Simulation summary

A surface Ru atom (bonded to 9 Ru, and to P of the adsorbate; 0.1 Å above the adsorbate-free surface's top heavy atom) beside intact adsorbed PCl3 on uncovered (0001) face of ruthenium (surface coverage 0.99 nm⁻²) was studied in r²SCAN on r²SCAN+rVV10 geometries (remark: at best metastable, as a reacted form is lower), where its ground-state QTAIM charge of Ru equals -0.16 e and its QTAIM charge of Ru in the presence of the core hole, including the hole's charge equals -0.45 e.